First-principles data

compound, symmetry, functional, result
BeN₂O₆, I4̄2d, DFT-HSE06, theoretical electronic band gap 5.87 eV
AsOsSe (010), P2₁/c, r2SCAN+rVV10, surface energy per unit area 1.63 J m⁻²
BaNiO₃ (barium nickelate), R3̄m, r2SCAN+U, theoretical electronic band gap 0.00 eV
MoNa₄O₄Te, P4̄2m, DFT-HSE06, theoretical direct band gap 3.12 eV